Simulation summary

[DFT-r2SCAN] melt-quenched amorphous Hf₀.₆Al₀.₄O₀.₈₈₁N₀.₆₁₂ (remark: a learned potential made the glass): low-frequency dielectric constant = 17.937
[r2SCAN with HSE06's shift] melt-quenched amorphous 71.8GeO₂·28.2Ga₂O₃ (remark: a learned potential made the glass): refractive index at a wavelength of 633 nm = 1.789
[DFT-r2SCAN] a-Fe₇₁Ge₆B₂₃ (remark: a learned potential made the glass; this method failed its lab check): κ_ph at room temperature = 0.87 W m⁻¹ K⁻¹
[r2SCAN+rVV10] melt-quenched amorphous Hf₀.₇₁Al₀.₂₉O₁.₅₉N₀.₁₇₇ (remark: a learned potential made the glass): harmonic heat capacity at 500 K = 0.372 J/g·K, harmonic heat capacity at 600 K = 0.387 J/g·K